First-principles data

TiTaNb2N4 in P4mm, (110) surface, 10.8 Å film
functional: r2SCAN+D3(BJ)-ATM
remark: doubtful
work function Φ: 2.87 eV